Simulation summary

| Crystal | Symmetry | Case | Method | Remark | Result |
|---|---|---|---|---|---|
| CsTlO2 | R-3m | - | WC | - | volume per atom 18.1 Å³/atom |
| hexagonal ZrCuAl | P-6m2, #187 | neutral Cu antisite on the Al site, 36 atoms per supercell, pure elements as reference | DFT (LDA) | doubtful: it includes the strain energy of another functional's geometry | E$_{f}$ 1.38 eV |